Computed values

compound	space group	method	result
Ti2Ge3	Cmce	r²SCAN	spin polarisation of the current, negative for the minority spin 0.00 %; lowest plasma frequency of any direction 1.62 eV; highest plasma frequency of any direction 2.98 eV; resistivity times mean free path 27.1 10⁻¹⁶ Ω m²; resistivity times mean free path, along the best axis 18.4 10⁻¹⁶ Ω m²; resistivity times mean free path, along the worst axis 64.5 10⁻¹⁶ Ω m²
tetragonal iron aluminum carbide (Fe6Al2C)	P4/mmm	r²SCAN, from the optical spectrum	plasma energy of the free electrons 2.58 eV